crystal & symmetry & case & method & length of the defect's H-B bond [angstrom] \\
\hline
BN & F$\bar{4}$3m & H–S complex (H$_{i}$–S$_{N}$), charge 0, C3v symmetry & PBEsol at r2SCAN's lattice & 1.163 \\